First-principles data

Formula  Space group  Theory  Calculated band-gap energy [eV]
orthorhombic ordered Mg0.5Hg0.5S  Pmn21  PBEsol+D3(BJ)  0.81